r²SCAN predicts that Sb substituting for Se (next to 3 Ta) in S2Se2TaW (space group P3m1) (25% Sb) has an electronic DOS in a window of about ±0.4 eV centered on the Fermi energy of 0.284 states/eV per atom.
AM05 gives Zr substituting for Sc (next to 1 Cu, 3 Ir and 4 Zn) in CuIrSc4Zn2 (space group R-3m) (1 in 16) (remark: doubtful: the average over energy may be far from the value at the Fermi level itself, and can even change the other way) an electronic DOS in a window of about ±0.4 eV centered on the Fermi energy of 0.688 states/eV per atom.
LDA gives Fe substituting for Co (6-fold site) in Co7Ge6Ti4 (space group Im-3m) (1 in 14) an electronic DOS in a window of about ±0.4 eV centered on the Fermi energy of 0.611 states/eV per atom.
r²SCAN predicts that Co3FeNi3Pt (space group Pmm2) has an electronic DOS in a window of about ±0.4 eV centered on the Fermi energy of 0.893 states/eV per atom, a spin polarisation near the Fermi level of -69.71 % and a largest local magnetic moment (spin contribution) of 2.993 Bohr magnetons.
PBEsol gives vanadium substituting for Cr in CrMnSb2 (space group Pnnm) (12.5% V) an electronic DOS in a window of about ±0.4 eV centered on the Fermi energy of 0.638 states/eV per atom, a net spin magnetisation per cell of 42.42 Bohr magnetons and a largest local magnetic moment (spin contribution) of 2.946 Bohr magnetons.
WC gives a neutral vacancy on the Ta sublattice in NbSi4TaTi2 (space group Pmmm) (32-atom cell) an electronic DOS in a window of about ±0.4 eV centered on the Fermi energy of 0.558 states/eV per atom.
PW91 gives GeSi2Sn (space group P3m1) an electronic DOS in a window of about ±0.4 eV centered on the Fermi energy of 0.066 states/eV per atom.
PBEsol gives Cl substituting for O (next to 1 Ir and 2 Ti) in IrO4Ti (space group Cmmm) (1 in 16) an electronic DOS in a window of about ±0.4 eV centered on the Fermi energy of 0.344 states/eV per atom.
PBEsol gives Ta2NbPC2 (space group Pm) an electronic DOS in a window of about ±0.4 eV centered on the Fermi energy of 0.545 states/eV per atom.
r²SCAN predicts that La3ThZn2 (space group Fmm2) has an electronic DOS in a window of about ±0.4 eV centered on the Fermi energy of 1.081 states/eV per atom, a maximum phonon frequency at Γ (simulation cell) of 191.6 1/cm and a ΔE_mix vs. I4/mcm Th2Zn and I4/mcm La2Zn of 25.58 meV/atom.
LDA predicts that Ge substituting for Sb (site 2 of 2) in In3PSb2 (space group P3m1) (25% Ge) has an electronic DOS in a window of about ±0.4 eV centered on the Fermi energy of 0.210 states/eV per atom.
revPBE predicts that O4PtRh (space group Pmmm) has an electronic DOS in a window of about ±0.4 eV centered on the Fermi energy of 0.568 states/eV per atom.
PBEsol gives CoNiIn2 (space group P4/mmm) an electronic DOS in a window of about ±0.4 eV centered on the Fermi energy of 0.604 states/eV per atom, a spin polarisation near the Fermi level of -8.21 % and a largest local magnetic moment (spin contribution) of 0.578 Bohr magnetons.
rSCAN gives AlC2Ta3 MAX phase an electronic DOS in a window of about ±0.4 eV centered on the Fermi energy of 0.184 states/eV per atom.
PBEsol gives Se4TaW (space group P-6m2) an electronic DOS in a window of about ±0.4 eV centered on the Fermi energy of 0.368 states/eV per atom.
LDA predicts that a neutral Si antisite on the C site in CGeSi2 (space group P3m1) (36-atom cell) has an electronic DOS in a window of about ±0.4 eV centered on the Fermi energy of 0.207 states/eV per atom.